Formula	Space group	Case	Method	Remark	Surface energy [J m-2]
MgIn2O4	Imma	(121) surface	r2SCAN+rVV10	-	1.6
PoO$_2$	Fm$\bar{3}$m	(100) surface plane	r2SCAN+rVV10	perhaps lowered by a distortion	0.9
ScCu6Si2	P4/mmm	(112) surface	r²SCAN	-	1.5
Ho$_2$HgPb$_3$	Cmmm	(131) surface plane	r²SCAN	-	0.7
Ti$_2$NbSn	Cmcm	(001) surface plane	r²SCAN	-	1.9
BaPd2S3	P21/m	(101) surface	r2SCAN+rVV10	-	0.8
B2 ScCd	Pm$\bar{3}$m	(110) surface plane	r²SCAN	-	1.2
Li3Cd2In3	R3m	(01-12) surface	r2SCAN+rVV10	-	0.7
NbW$_2$Mo$_8$	C2/m	(53$\bar{1}$) surface plane	r²SCAN	-	3.2
CaMg2NiGe3	C2/m	(20-1) surface, no spin	r²SCAN	-	0.6
Re$_2$C	R3m	(0001) surface plane	r²SCAN	-	3.4
antifluorite K$_2$O	-	(331) surface plane	r²SCAN	-	0.3
SiS	Pnma	(011) surface plane	r²SCAN	-	0.1
Ti4Ge3Si	P21/m	(100) surface	r²SCAN	-	1.5
Sc$_3$MgRh$_4$	Im$\bar{3}$m	(211) surface plane	r²SCAN	-	2.0
V$_3$SCl$_7$	P3m1	(10$\bar{1}$2) surface plane	r2SCAN+rVV10	may be polar	0.3
PbPd2O4	I41/a	(101) surface	r²SCAN	-	1.1
CaNiAs$_2$O$_7$	P2$_1$/c	(110) surface plane	r2SCAN+U	-	0.8
NaNb2O4(AsO4)	P21/c	(010) surface	r²SCAN	-	0.7
Pm$_3$CO$_2$	C2/c	(110) surface plane	r²SCAN	-	1.2
Hf$_2$Mn	Fd$\bar{3}$m	(100) surface plane	r²SCAN	-	2.0
MoRu$_3$	P$\bar{6}$m2	(10$\bar{1}$2) surface plane	r²SCAN	-	3.0
HfZr$_2$N$_4$	Pnma	(100) surface plane	r²SCAN	may be polar	1.8
SrCaPrSbO$_6$	P$\bar{1}$	(100) surface plane	r²SCAN	-	1.2
V5Ge3	I4/mcm	(110) surface	r²SCAN	-	2.0
TiNi$_6$Ga	P4/mmm	(112) surface plane	r²SCAN	-	2.2
Sc5OsZn4	P4/mmm	(001) surface	r²SCAN	-	1.4
GdPt$_3$	Pm$\bar{3}$m	(211) surface plane	r²SCAN	-	1.8
Ti$_2$PtGa	P4/mmm	(111) surface plane	r²SCAN	-	1.7
hexagonal Li$_2$O$_2$	P6$_3$/mmc	(10$\bar{1}$0) surface plane	r²SCAN	-	0.7
TiV$_3$Ga$_2$C$_2$	P3m1	(0001) surface plane	r²SCAN	-	2.5
Hf$_3$SnO$_8$	P2	(111) surface plane	r2SCAN+rVV10	-	1.7